Calculated properties

PBEsol run on Sc3Se, (001)-oriented film, about 8 Å thick, with In for the outermost Sc finished: density of states within about 0.2 eV of the Fermi energy = 0.785 states/eV per atom
HSEsol run on tetragonal FeZn2 [I4_1/amd], (0 0 1) facet, 16.3 Å film finished: density of states within about 0.2 eV of the Fermi energy = 0.211 states/eV per atom, spin polarisation in the vicinity of the Fermi level = 1.89 %, largest on-site spin moment = 3.020 Bohr magnetons
r2SCAN run on orthorhombic Hf2ZrIrN [Cmcm] finished: density of states within about 0.2 eV of the Fermi energy = 0.432 states/eV per atom
r²SCAN+SOC run on tetragonal Sc5ZrRh4 [P4/mmm], (1 1 0) facet, 4.5 Å film finished: density of states within about 0.2 eV of the Fermi energy = 0.517 states/eV per atom
MS-PBEl run on tetragonal Mg5NiZn4 [P4/mmm] finished: density of states within about 0.2 eV of the Fermi energy = 0.332 states/eV per atom
HSE06 run on tetragonal Sr4ZnIn3 [P4/mmm] finished: density of states within about 0.2 eV of the Fermi energy = 0.568 states/eV per atom
HSE06 run on MnFeB3 [Cmcm], (001) surface, 10.3 Å film finished: density of states within about 0.2 eV of the Fermi energy = 0.200 states/eV per atom, spin polarisation in the vicinity of the Fermi level = 11.09 %, largest on-site spin moment = 3.400 Bohr magnetons
HSE06 run on hexagonal Sc3RhAl3Si2 [P-62m] finished: density of states within about 0.2 eV of the Fermi energy = 0.249 states/eV per atom
r2SCAN run on orthorhombic Ca3RhCu [Pmmn], (0 0 1) facet, 19.4 Å film (remark: doubtful) finished: density of states within about 0.2 eV of the Fermi energy = 0.438 states/eV per atom
HSE06 run on TiAl8 [I4/mmm] finished: density of states within about 0.2 eV of the Fermi energy = 0.418 states/eV per atom
HSE12s run on hexagonal Hf3PtAl3Ge2 [P-62m], (10-10) facet, 11.7 Å film finished: density of states within about 0.2 eV of the Fermi energy = 0.426 states/eV per atom
r²SCAN+rVV10 run on orthorhombic TaSi2C3 [Cmc2_1], (1 1 0) facet, 14.8 Å film finished: density of states within about 0.2 eV of the Fermi energy = 0.302 states/eV per atom
mBEEF run on tetragonal HfPdNi [I4mm], (1 1 0) facet, 9.3 Å film finished: density of states within about 0.2 eV of the Fermi energy = 0.616 states/eV per atom
r2SCAN run on monoclinic Ba2Al [C2/m], (0 1 0) facet, 9.1 Å film finished: density of states within about 0.2 eV of the Fermi energy = 1.158 states/eV per atom
vdW-DF-cx run on Heusler Co2MnGa [Fm-3m] finished: density of states within about 0.2 eV of the Fermi energy = 0.571 states/eV per atom, Fermi velocity averaged over the Fermi surface = 1.970 10⁵ m/s, spin polarisation in the vicinity of the Fermi level = 76.13 %, largest on-site spin moment = 2.580 Bohr magnetons; vs measured: ordered moment 3 μB (L21, for Mn)
PBEsol run on rhombohedral AuIn2Sn2Sb [R-3m], (11-20) facet, 10.8 Å film (remark: doubtful) finished: density of states within about 0.2 eV of the Fermi energy = 0.533 states/eV per atom